Computed values

* Sn3Ti4C2(0001) surface (No. 187): PET-MAD (on structures that it relaxed, not DFT) activation energy for dissociative chemisorption of H2(g) (ML potential energies and geometries) 1.00 eV, activation energy for H2* dissociation (ML potential energies and geometries) 1.14 eV
* PdNa6Cs2 (No. 164): r2SCAN+rVV10 ΔE_vac across an isolated layer 0.00 eV, theoretical ΔEg (free-standing 1L − bulk) 0.00 eV, E_exfol 12.3 meV Å⁻²